Calculated properties

Formula  Case  Functional  Remark  Result
α-cristobalite SiO2(101) with 4.9 single silanols per nm²  Cl atom (in C10H10ClHf; bonded to Hf; accepting 2 H bonds from O) of the adsorbed product of the step O-H* + HfCp2Cl2 → O-Hf(C5H5)2Cl* + HCl, coverage 0.61 per nm²  r²SCAN+rVV10  the product may have lower forms  bond length Cl-Hf 2.47 Å; shortest hydrogen-bond length from H to its acceptor (accepted from O) 2.21 Å; height above the adsorbate-free surface's top heavy atom 2.1 Å
Si(100)-(2×1), with one H on each dimer atom  Cl atom (in Cl3Hf; bonded to Hf; one of 3 alike) of the adsorbed product of the step Si-H* + HfCl4 → Si-HfCl3* + HCl, coverage 0.85 per nm²  r²SCAN+rVV10  the product may have lower forms  bond length Cl-Hf 2.30 Å; height above the adsorbate-free surface's top heavy atom 3.0 Å